short-circuited RuO₂(100)/Pca2_1-Hf₀.₅Zr₀.₅O₂(001)/RuO₂(100) heterostructure with each electrode terminated by its O plane, 8 cation planes thick, ordered alloy, rutile RuO2 strained to fit the film, abrupt single-domain model, polarization counted from cubic fluorite, with 1/2 O added and 1/2 H added for each outermost cation at its top interface | r2SCAN+rVV10 (remark: not checked against measurements; an energy is sensitive to spin) | energy of the up-polarized state relative to the down-polarized state -0.81 J/m²
short-circuited TiN(111)/Pca2_1-ZrO₂(001)/TiN(111) heterostructure with each electrode terminated by its Ti plane, 8 cation planes thick, rock-salt TiN strained to fit the film, abrupt single-domain model, polarization counted from cubic fluorite, with 1/2 O removed and 1/2 F added for each outermost cation at its top interface | PBEsol with a finer k-mesh on r2SCAN+rVV10 geometries (remark: not checked against measurements) | energy of the up-polarized state relative to the down-polarized state -0.22 J/m²